Computed values

At the r²SCAN level, monoclinic Na2CS3 (C2/c, No. 15) shows an average Bader charge of Na of 0.87 e, an average Bader charge of C of -0.57 e and an average Bader charge of S of -0.39 e.

At the r²SCAN level, hexagonal Ti3Pt3Al2 (P6_3/mcm, No. 193) shows an average Bader charge of Ti of 1.41 e, an average Bader charge of Pt of -2.65 e and an average Bader charge of Al of 1.86 e.

At the r²SCAN level, tetragonal Li2NiAl8 (P4/mmm, No. 123) shows an average Bader charge of Li of 0.85 e, an average Bader charge of Ni of -3.86 e and an average Bader charge of Al of 0.27 e.

According to r²SCAN, tetragonal Y2IrCu (P4/mmm, No. 123) has an average Bader charge of Y of 1.61 e, an average Bader charge of Ir of -2.07 e and an average Bader charge of Cu of -1.15 e.

At the r2SCAN+U level, monoclinic UB4O8 (C2/c, No. 15) shows an average Bader charge of U of 2.74 e, an average Bader charge of B of 2.44 e and an average Bader charge of O of -1.56 e.

According to r²SCAN, Si5O(PO4)6 (R-3) has an average Bader charge of Si of 3.39 e, an average Bader charge of P of 3.94 e and an average Bader charge of O of -1.62 e.

According to r²SCAN, hexagonal LiB (P6_3/mmc, No. 194) has an average Bader charge of Li of 0.86 e and an average Bader charge of B of -0.86 e.

According to r²SCAN, tetragonal Sc5Sn2As (I4/mcm, No. 140) has an average Bader charge of Sc of 1.24 e, an average Bader charge of Sn of -1.92 e and an average Bader charge of As of -2.04 e.

At the r²SCAN level, orthorhombic TlCdAlF6 (Imma, No. 74) shows an average Bader charge of Tl of 0.92 e, an average Bader charge of Cd of 1.52 e, an average Bader charge of Al of 2.64 e and an average Bader charge of F of -0.85 e.

According to r2SCAN+U, Sr4Mn3O8Cl2 (I4/mmm) has an average Bader charge of Sr of 1.61 e, an average Bader charge of Mn of 1.86 e, an average Bader charge of O of -1.30 e and an average Bader charge of Cl of -0.82 e.

At the r²SCAN level, tetragonal Zn12Sn (I4/mmm, No. 139) shows an average Bader charge of Zn of -0.02 e and an average Bader charge of Sn of 0.29 e.

At the r²SCAN level, monoclinic Sc3MgN (Pm, No. 6) shows an average Bader charge of Sc of 0.96 e and an average Bader charge of Mg of -0.68 e.

According to r²SCAN, Y2Rh2CuSi3 (Amm2) has an average Bader charge of Y of 1.75 e, an average Bader charge of Rh of -1.08 e, an average Bader charge of Cu of -0.88 e and an average Bader charge of Si of -0.16 e.

At the r2SCAN+U+rVV10 level, VF4 (Pmna) shows an average Bader charge of V of 2.44 e and an average Bader charge of F of -0.61 e.

At the r²SCAN level, BaTm2O4 (Pnma) shows an average Bader charge of Ba of 1.51 e, an average Bader charge of Tm of 2.16 e and an average Bader charge of O of -1.46 e.

At the r²SCAN level, monoclinic Y4Ir2In5 (P2/m, No. 10) shows an average Bader charge of Y of 1.62 e, an average Bader charge of Ir of -1.83 e and an average Bader charge of In of -0.56 e.

According to r²SCAN, CaAg2V4O12 (P4/nbm) has an average Bader charge of Ag of 0.82 e, an average Bader charge of Ca of 1.68 e, an average Bader charge of V of 2.26 e and an average Bader charge of O of -1.03 e.

At the r2SCAN+rVV10 level, triclinic Cu(SCN)2 (P-1, No. 2) shows an average Bader charge of Cu of 1.01 e, an average Bader charge of C of 0.59 e, an average Bader charge of N of -1.39 e and an average Bader charge of S of 0.30 e.

At the r²SCAN level, monoclinic Rb3NaSi4 (P2_1/c, No. 14) shows an average Bader charge of Rb of 0.74 e, an average Bader charge of Na of 0.80 e and an average Bader charge of Si of -0.76 e.

According to r²SCAN, orthorhombic PdAg6Au5 (Immm, No. 71) has an average Bader charge of Pd of -0.10 e, an average Bader charge of Ag of 0.20 e and an average Bader charge of Au of -0.22 e.

At the r²SCAN level, Zr2Ge (I4/mmm) shows an average Bader charge of Zr of 0.96 e and an average Bader charge of Ge of -1.92 e.

According to r²SCAN, monoclinic Sc4Sb2AsSe (P2/m, No. 10) has an average Bader charge of Sc of 1.61 e, an average Bader charge of Sb of -1.59 e, an average Bader charge of As of -1.80 e and an average Bader charge of Se of -1.47 e.

According to r2SCAN+rVV10, monoclinic In(TeO3)Cl (P2_1/c, No. 14) has an average Bader charge of In of 1.98 e, an average Bader charge of Te of 2.43 e, an average Bader charge of Cl of -0.66 e and an average Bader charge of O of -1.25 e.

According to r²SCAN, rhombohedral Ca3Ag8In (R3m, No. 160) has an average Bader charge of Ca of 1.37 e, an average Bader charge of Ag of -0.49 e and an average Bader charge of In of -0.17 e.